According to r2SCAN+rVV10, the H(i)^{0} defect in CsNaPbF6 [P312] (27-atom supercell, referenced to the pure elements) has a defect formation energy of -0.15 eV.